Simulation summary

Q: What does rev-vdW-DF2 give for SiH3SiH2 on F-precovered Rh(111) (9.9 F/nm²) (supercell area of 1.01 nm²)?
A: The shortest bond from adsorbate Si to surface Rh is 2.33 Å, the shortest bond from adsorbate H to surface Rh is 1.65 Å, the longest Si-H bond length within the adsorbate is 1.83 Å and the Si-Si bond length within the adsorbate is 2.36 Å.